Calculated properties

rev-vdW-DF2 predicts that ScCp2 adsorbed on Al/Sc-terminated Al3Sc(111) has a minimum adsorbate–surface Sc–Al distance of 2.75 angstrom, a shortest bond between an Sc atom of the adsorbate and an Sc atom of the surface of 3.62 angstrom, a minimum adsorbate–surface C–Sc distance of 2.52 angstrom, a d_max(Sc-C) within the adsorbate of 2.72 angstrom and a largest C-C bond length inside the adsorbate of 1.43 angstrom.